DFT results

[r2SCAN molecular dynamics] clean Pt(111) surface, one impact of a neutral 6.8 eV Xe atom, incidence angle 45° from the surface normal, impact parameters 0.92 and 1.05 Å to two top-layer Pt atoms, slab at 0 K, depth measured from the topmost host atom, positive inward (remark: one trajectory, not a mean): E_kin of the slab at 123.1 fs = 1.11 eV, E_kin of the slab at 140.4 fs = 2.43 eV, E_kin of the slab at 199.7 fs = 1.52 eV, E_kin of the slab at 228.5 fs = 1.15 eV, E_kin of the slab at 257.2 fs = 1.38 eV, E_kin of the slab at 315.1 fs = 1.58 eV